DFT results

* CaAgCoAs2(100) (I-4m2), 6.2 Å thin film: PBEsol work function Φ 4.12 eV
* MnMoO4 (P2/c), point defect Mn_Mo^{×}, 24-atom simulation cell: r2SCAN+rVV10 (remark: not the ground state) total spin moment per cell 21 μB, highest spin magnetic moment among all atomic sites 3.487 μB
* In2Ga2SSe3 (Cm), sheet, 1 layer: PBE+D3(BJ) cleavage energy 0.30 J m⁻²
* CoAgAs2 (P-3m1): PBE frequency of the lowest Γ-point optical mode (negative values denote imaginary frequencies) 64.60 1/cm